First-principles data

crystal & method & ρ [g/cm^3] & energy relative to the most stable decomposition products [meV per atom] & atomization energy per atom [eV per atom] & electronic density of states at the Fermi level N(E$_{F}$) [per eV per atom] \\
\hline
orthorhombic europium manganite & GGA-PBE & 7.45 & -25 & 5.44 & 1.42 \\